| formula | case | method | remark | result |
|---|---|---|---|---|
| the gas-phase protolysis SiH3N(CH3)2 + HN(CH3)2 → SiH2(N(CH3)2)2 + H2 | - | ωB97M-V//ωB97X-D3(BJ) | - | Eckart tunneling factor at the highest transition state (100 °C) 5.2; Eckart tunneling factor at the highest transition state (200 °C) 2.5; Eckart tunneling factor at the highest transition state (300 °C) 1.8; Eckart tunneling factor at the highest transition state (400 °C) 1.5 |
| ligand-exchange pathway from TiH2F2 + SiH4 to TiH3F + SiH3F in the gas phase | - | ωB97M-V//ωB97X-D3(BJ) | - | Eckart tunneling factor at the highest transition state (100 °C) 1; Eckart tunneling factor at the highest transition state (200 °C) 1; Eckart tunneling factor at the highest transition state (300 °C) 1; Eckart tunneling factor at the highest transition state (400 °C) 1 |
| the gas-phase protolysis Co(CH2CHCH2)(CO)3 + HI → CoI(CO)3 + CH3CHCH2 | - | ωB97M-V//ωB97X-D3(BJ) | - | Eckart tunneling factor at the highest transition state (100 °C, singlet path) 2.1; Eckart tunneling factor at the highest transition state (200 °C, singlet path) 1.6; Eckart tunneling factor at the highest transition state (300 °C, singlet path) 1.3; Eckart tunneling factor at the highest transition state (400 °C, singlet path) 1.2 |
| the gas-phase protolysis Ta(CH3O)4(OH) + H2O → Ta(CH3O)3(OH)2 + CH3OH | - | ωB97M-V//ωB97X-D3(BJ) | - | Eckart tunneling factor at the highest transition state (100 °C) 1; Eckart tunneling factor at the highest transition state (200 °C) 1; Eckart tunneling factor at the highest transition state (300 °C) 1; Eckart tunneling factor at the highest transition state (400 °C) 1 |
| the gas-phase protolysis BH2CH3 + H2 → BH3 + CH4 | - | ωB97M-V//ωB97X-D3(BJ) | - | Eckart tunneling factor at the highest transition state (100 °C) 2.5; Eckart tunneling factor at the highest transition state (200 °C) 1.7; Eckart tunneling factor at the highest transition state (300 °C) 1.4; Eckart tunneling factor at the highest transition state (400 °C) 1.3 |
| the gas-phase ligand exchange In(CH3)3 + BBr3 → In(CH3)2Br + BBr2CH3 | - | ωB97M-V//ωB97X-D3(BJ) | - | Eckart tunneling factor at the highest transition state (100 °C) 1.1; Eckart tunneling factor at the highest transition state (200 °C) 1; Eckart tunneling factor at the highest transition state (300 °C) 1; Eckart tunneling factor at the highest transition state (400 °C) 1 |
| protonolysis reaction GeCl3OH(g) + H2O(g) → GeCl2(OH)2(g) + HCl(g) | - | ωB97M-V//ωB97X-D3(BJ) | - | Eckart tunneling factor at the highest transition state (100 °C) 1; Eckart tunneling factor at the highest transition state (200 °C) 1; Eckart tunneling factor at the highest transition state (300 °C) 1; Eckart tunneling factor at the highest transition state (400 °C) 1 |
| ligand-exchange pathway from ZnCl2 + SiH(CH3)3 to ZnHCl + SiCl(CH3)3 in the gas phase | - | ωB97M-V//ωB97X-D3(BJ) | - | Eckart tunneling factor at the highest transition state (100 °C) 1; Eckart tunneling factor at the highest transition state (200 °C) 1; Eckart tunneling factor at the highest transition state (300 °C) 1; Eckart tunneling factor at the highest transition state (400 °C) 1 |
| protonolysis reaction Si(CH3)4(g) + CH3CH2OH(g) → Si(CH3)3(OCH2CH3)(g) + CH4(g) | - | ωB97M-V//ωB97X-D3(BJ) | - | Eckart tunneling factor at the highest transition state (100 °C) 1.6; Eckart tunneling factor at the highest transition state (200 °C) 1.3; Eckart tunneling factor at the highest transition state (300 °C) 1.2; Eckart tunneling factor at the highest transition state (400 °C) 1.1 |
| the gas-phase ligand exchange MoO2(acac)2 + AlCl3 → MoO2(acac)Cl + Al(acac)Cl2 | acac: acetylacetonate | ωB97M-V//ωB97X-D3(BJ) | - | Eckart tunneling factor at the highest transition state (100 °C) 1; Eckart tunneling factor at the highest transition state (200 °C) 1; Eckart tunneling factor at the highest transition state (300 °C) 1; Eckart tunneling factor at the highest transition state (400 °C) 1 |
| ligand-exchange pathway from MoH(O)2F + SiH4 to MoH2(O)2 + SiH3F in the gas phase | - | ωB97M-V//ωB97X-D3(BJ) | - | Eckart tunneling factor at the highest transition state (100 °C) 1.1; Eckart tunneling factor at the highest transition state (200 °C) 1; Eckart tunneling factor at the highest transition state (300 °C) 1; Eckart tunneling factor at the highest transition state (400 °C) 1 |
| the gas-phase ligand exchange Mo(CH2CHCH2)Cp(CO)2 + Al(C2H5)3 → Mo(C2H5)Cp(CO)2 + Al(CH2CHCH2)(C2H5)2 | - | ωB97M-V//ωB97X-D3(BJ) | - | Eckart tunneling factor at the highest transition state (100 °C) 1; Eckart tunneling factor at the highest transition state (200 °C) 1; Eckart tunneling factor at the highest transition state (300 °C) 1; Eckart tunneling factor at the highest transition state (400 °C) 1 |
| gas-phase abstraction step [Ru(cymene)(chd)] + CH3 → [Ru(cyclo[C(CH(CH2)(CH3))CHCHC(CH3)CHCH])(chd)] + CH4 | chd: 1,3-cyclohexadiene, cymene: p-cymene | ωB97M-V//ωB97X-D3(BJ) | - | Eckart tunneling factor at the highest transition state (100 °C) 13; Eckart tunneling factor at the highest transition state (200 °C) 4.3; Eckart tunneling factor at the highest transition state (300 °C) 2.6; Eckart tunneling factor at the highest transition state (400 °C) 2 |
| ligand-exchange pathway from SnCl4 + SiH(CH3)3 to SnHCl3 + SiCl(CH3)3 in the gas phase | - | ωB97M-V//ωB97X-D3(BJ) | - | Eckart tunneling factor at the highest transition state (100 °C) 1; Eckart tunneling factor at the highest transition state (200 °C) 1; Eckart tunneling factor at the highest transition state (300 °C) 1; Eckart tunneling factor at the highest transition state (400 °C) 1 |
| protonolysis reaction GeCl4(g) + CH3CH(CH3)OH(g) → GeCl3OCH(CH3)2(g) + HCl(g) | - | ωB97M-V//ωB97X-D3(BJ) | - | Eckart tunneling factor at the highest transition state (100 °C) 1.1; Eckart tunneling factor at the highest transition state (200 °C) 1; Eckart tunneling factor at the highest transition state (300 °C) 1; Eckart tunneling factor at the highest transition state (400 °C) 1 |
| gas-phase insertion TaH3Cp2 + SiHCl → TaH2(SiH2Cl)Cp2 | - | ωB97M-V//ωB97X-D3(BJ) | - | Eckart tunneling factor at the highest transition state (100 °C) 1; Eckart tunneling factor at the highest transition state (200 °C) 1; Eckart tunneling factor at the highest transition state (300 °C) 1; Eckart tunneling factor at the highest transition state (400 °C) 1 |
| ligand-exchange pathway from ScBr3 + SiH2Cl2 to ScHBr2 + SiHBrCl2 in the gas phase | - | ωB97M-V//ωB97X-D3(BJ) | - | Eckart tunneling factor at the highest transition state (100 °C) 1; Eckart tunneling factor at the highest transition state (200 °C) 1; Eckart tunneling factor at the highest transition state (300 °C) 1; Eckart tunneling factor at the highest transition state (400 °C) 1 |
| gas-phase protolysis NbH3Cp2 + HI → NbH2Cp2I + H2 | - | ωB97M-V//ωB97X-D3(BJ) | - | Eckart tunneling factor at the highest transition state (100 °C) 1.1; Eckart tunneling factor at the highest transition state (200 °C) 1.1; Eckart tunneling factor at the highest transition state (300 °C) 1.1; Eckart tunneling factor at the highest transition state (400 °C) 1 |
| HfF4 + GeH3 → HfF3 + GeH3F (abstraction, gas phase) | - | ωB97M-V//ωB97X-D3(BJ) | - | Eckart tunneling factor at the highest transition state (100 °C) 1; Eckart tunneling factor at the highest transition state (200 °C) 1; Eckart tunneling factor at the highest transition state (300 °C) 1; Eckart tunneling factor at the highest transition state (400 °C) 1 |
| gas-phase addition RuO4 + SiCl(CH3)3 → RuO3(Si(CH3)3(O))Cl | - | ωB97M-V//ωB97X-D3(BJ) | - | Eckart tunneling factor at the highest transition state (100 °C) 1; Eckart tunneling factor at the highest transition state (200 °C) 1; Eckart tunneling factor at the highest transition state (300 °C) 1; Eckart tunneling factor at the highest transition state (400 °C) 1 |
| gas-phase ligand exchange Ni(Me-amd)2 + SiH2Cl2 → Ni(Me-amd)Cl + SiH2ClN(C(CH3)(NCH3))(CH3) | Me-amd: N,N'-dimethylacetamidinate | ωB97M-V//ωB97X-D3(BJ) | spin-contaminated | Eckart tunneling factor at the highest transition state (100 °C, singlet path) 1; Eckart tunneling factor at the highest transition state (200 °C, singlet path) 1; Eckart tunneling factor at the highest transition state (300 °C, singlet path) 1; Eckart tunneling factor at the highest transition state (400 °C, singlet path) 1 |
| abstraction AlH(CH3)2(g) + O(g) → AlH(CH2)(CH3)(g) + OH(g) | - | ωB97M-V//ωB97X-D3(BJ) | - | Eckart tunneling factor at the highest transition state (100 °C) 1; Eckart tunneling factor at the highest transition state (200 °C) 1; Eckart tunneling factor at the highest transition state (300 °C) 1; Eckart tunneling factor at the highest transition state (400 °C) 1 |
| gas-phase ligand exchange Ru(Me-amd)2(CO)2 + SiH2I2 → Ru(Me-amd)I(CO)2 + SiH2IN(C(CH3)(NCH3))(CH3) | Me-amd: N,N'-dimethylacetamidinate | ωB97M-V//ωB97X-D3(BJ) | - | Eckart tunneling factor at the highest transition state (100 °C) 1; Eckart tunneling factor at the highest transition state (200 °C) 1; Eckart tunneling factor at the highest transition state (300 °C) 1; Eckart tunneling factor at the highest transition state (400 °C) 1 |
| ligand-exchange pathway from RuOF4 + Zn(C2H5)2 to RuO(C2H5)F3 + Zn(C2H5)F in the gas phase | - | ωB97M-V//ωB97X-D3(BJ) (ωB97X-V for some structures) | - | Eckart tunneling factor at the highest transition state (100 °C) 1; Eckart tunneling factor at the highest transition state (200 °C) 1; Eckart tunneling factor at the highest transition state (300 °C) 1; Eckart tunneling factor at the highest transition state (400 °C) 1 |